Li6Ga5N7 in R3m, #160 | r2SCAN | energy of formation -0.59 eV per atom